DFT results

- Pb4At5I3 (Cm): BEEF-vdW energy of mixing from PbAt2 and PbI2 in the P63mc structure 0.227 meV/atom